Computed values

| compound | space group | case | theory | result |
|---|---|---|---|---|
| lorandite (TlAsS2) | - | (100) surface plane | r2SCAN+rVV10 | semilocal IP 5.01 eV; electron affinity at the semilocal level 3.27 eV |
| La4Sn | I4/m | - | r2SCAN+rVV10 | ΔE_f -0.41 eV/atom |